Calculated properties

## corundum-type In$_2$O$_3$ (0001) surface [No. 167], 7.2 Å film
HSE06@PBE results
ionization energy: 7.73 eV
measured: In2O3 (Ia-3): ionisation energy = 8.15 eV

## trigonal MgSiN$_2$ (11$\bar{2}$0) surface [No. 156], 7.8 Å film
PBE results
ionization energy: 4.79 eV

## PbSb2O6-type SrSb$_2$O$_6$ (10$\bar{1}$1) surface [No. 162], 14.0 Å film
HSE06@PBE results
ionization energy: 8.19 eV

## BiSbSTe2, sheet
HSE06 results
ionization energy: 5.39 eV

## CuPt-ordered In$_{0.5}$Al$_{0.5}$P (11$\bar{2}$0) surface [No. 160], 4.0 Å film
HSE06@PBE results
ionization energy: 6.20 eV

## rhombohedral ordered KCl$_{0.5}$Br$_{0.5}$ (11$\bar{2}$0) surface [No. 166], 4.6 Å film
PBE results
ionization energy: 5.86 eV

## monoclinic ordered Ge$_{0.5}$Si$_{0.5}$O$_2$ (010) surface [No. 14], 8.7 Å film
PBEsol results
ionization energy: 8.30 eV

## ordered As$_2$S$_{1.5}$Se$_{1.5}$, neutral sulfur vacancy (VS) (site 2 of 3) in a sheet, 30-atom cell
RPBE+D3 results
remark: doubtful
ionization energy: 4.96 eV